DFT results

1. Ca4MgSe5 (R-3m): DFT-HSE06 theoretical least direct gap 3.85 eV, theoretical band gap with spin-orbit coupling 2.87 eV, theoretical least direct gap with spin-orbit coupling 3.72 eV
2. γ-CaP2O6: DFT-HSE06 theoretical least direct gap 7.78 eV, theoretical band gap with spin-orbit coupling 7.66 eV
3. (H3O)NO3·2H2O (P2_12_12_1): DFT-HSE06 theoretical least direct gap 5.78 eV, theoretical band gap with spin-orbit coupling 5.73 eV
4. LaAsO3 (R-3m): DFT-HSE06 theoretical least direct gap 5.38 eV, theoretical band gap with spin-orbit coupling 5.28 eV
5. NaBiH2F8 (P-1): DFT-HSE06 theoretical least direct gap 5.16 eV, theoretical band gap with spin-orbit coupling 5.15 eV, theoretical least direct gap with spin-orbit coupling 5.20 eV
6. CaAlIO6 (P-31c): DFT-HSE06 theoretical least direct gap 5.16 eV, theoretical band gap with spin-orbit coupling 5.07 eV, theoretical least direct gap with spin-orbit coupling 5.16 eV
7. Fr2AgF6 (I4/mmm): DFT-HSE06 theoretical least direct gap 2.01 eV, theoretical band gap with spin-orbit coupling 2.00 eV
8. MgCoCm2O6 (P2_1/c): r²SCAN+U theoretical least direct gap 1.25 eV, theoretical band gap with spin-orbit coupling 0.73 eV
9. brüggenite (Ca(IO3)2·H2O): DFT-HSE06 theoretical least direct gap 5.15 eV, theoretical band gap with spin-orbit coupling 5.07 eV, theoretical least direct gap with spin-orbit coupling 5.11 eV
10. AcZn2PN4 (I-42m): DFT-HSE06 theoretical least direct gap 3.10 eV, theoretical band gap with spin-orbit coupling 2.69 eV, theoretical least direct gap with spin-orbit coupling 2.80 eV
11. Tl2PbCl8 (C2/m): DFT-HSE06 theoretical least direct gap 3.21 eV, theoretical band gap with spin-orbit coupling 2.87 eV, theoretical least direct gap with spin-orbit coupling 3.18 eV
12. SbOF3 (P-1): DFT-HSE06 theoretical least direct gap 4.95 eV, theoretical band gap with spin-orbit coupling 4.90 eV, theoretical least direct gap with spin-orbit coupling 4.96 eV